Compound	Symmetry	System	Method	Mean distance from Ga to its 9 nearest neighbours [Å]	Mean distance from Al to its 9 nearest neighbours [Å]
Ti4CrWAl2Ga2	P2/m, no. 10	superlattice, 2/2 stacking	PBEsol	2.619	2.649